{"compound": "bare Rh(111) slab", "system": "surface Rh atom (bonded to 9 Rh, and to Cl of the adsorbate; level with the adsorbate-free surface's top heavy atom; one of 5 alike) beside reacted SiCl4 (split into Cl3Si (on Rh) and Cl (on Rh)), coverage 1.01 per nm²", "method": "r2SCAN on r2SCAN+rVV10 geometries", "remark": "other products may be lower", "ground-state QTAIM charge of Rh [e]": 0.07, "final-state Bader charge of Rh, including the core-hole charge [e]": -0.05, "range of initial-state Rh 3d5/2 core-level shifts among like atoms (max − min) [eV]": 0.10}